Calculated properties

We ran a mean-field microkinetic model on optB88-vdW//rev-vdW-DF2 (worse than guessing on published processes) on thermal ALD of NiSi on Ni/Si-terminated NiSi(010) (axes b < a < c) from NiCp2, then Si2H6 (doses: 10 Pa for 2 s then 100 Pa for 10 s, with 5 s purges) (remark: this model missed its lab check; growth from the precursor alone may be false; the model has no sink for the precursor's carbon, so any that stays limits growth; no growth of NiSi, with solid C favoured; that may be false, as this functional puts deposition too far uphill; a gap in growth may be false, as a full layer can jam in the model) and found that its net number of Ni atoms deposited per unit area per cycle at 300 °C is 0.00 atoms/nm², its net number of Si atoms deposited per unit area per cycle at 300 °C is 0.0057 atoms/nm², its net number of Ni atoms deposited per unit area per cycle at 400 °C is 0.086 atoms/nm² and its net number of Si atoms deposited per unit area per cycle at 400 °C is 0.17 atoms/nm².
We ran a mean-field microkinetic model on rev-vdW-DF2 (worse than guessing on published processes) on Ni grown by thermal ALD on Ni(111) from Ni(dmap)2/SiH(CH3)3 (doses: 10 Pa for 2 s then 100 Pa for 10 s, with 5 s purges, dmap: 1-dimethylamino-2-propoxide) (remark: this model missed its lab check; may miss an oxide, with no Hubbard U; the model has no sink for the precursor's carbon, so any that stays limits growth; no growth of Ni, with solid C favoured; that may be false, as this functional puts deposition too far uphill; the precursor alone deposits more if its residues can form a compound) and found that its net number of Ni atoms deposited per unit area per cycle at 200 °C is 0.00 atoms/nm², its net number of Ni atoms deposited per unit area per cycle at 300 °C is 0.00 atoms/nm² and its net number of Ni atoms deposited per unit area per cycle at 400 °C is 0.023 atoms/nm².